First-principles data

| Formula | System | Theory | Remark | Result |
|---|---|---|---|---|
| H-terminated Si(110) (one H per top-layer Si atom) | reaction Si-H* + SnCl4 → Si-SnCl3* + HCl, 1.25 nm² of surface per supercell | HSE06-D3(BJ)//r2SCAN+rVV10 | r2SCAN+rVV10 missed its lab check on barriers | transition-state energy relative to the adsorbed state 1.84 eV; transition-state energy relative to the separated reactants 1.36 eV |
| otherwise hydrogen-terminated Si(110) surface | reaction SiH2Cl2(g) → SiHCl2* + H* (dissociative adsorption) at two bonded surface atoms (bare Ge and bare Ge), slab model with a 1.25 nm² lateral cell | HSE06-D3(BJ)//r2SCAN+rVV10 with a CCSD(T) cluster correction | not checked against measurements | adsorption energy of the reactant before it reacts (negative values mean binding) -0.44 eV; energy of the product relative to the separated reactants -1.96 eV |
| gaseous SnF4(NH3)⁻ | doublet, anion of: amminetetrafluorotin | ωB97X-D3(BJ) | - | zero-point vibrational energy 1.195 eV |
| clean (100) facet of TiN | ordered monolayer of the phosphonic acid C2H7O3P (R-PO(OH)2 → RPO3H* + ½ H2, R = ethyl), areal density 3.2 nm⁻², 2-molecule supercell | optB88-vdW on rev-vdW-DF2 geometries | not checked against measurements | ΔE_rxn per molecule (vs uncoated surface + gas, negative if favourable) -3.49 eV |